{"compound": "Co substituting for Ni at the Σ9 (221)[1-10] symmetric tilt grain boundary in CsCl-type NiAl", "system": "one solute atom per 0.74 nm²", "method": "RPBE", "remark": "not checked against measurements", "segregation energy at the most stable site, relative to a substitutional site in bulk NiAl (negative = favorable segregation) [eV]": 0.06}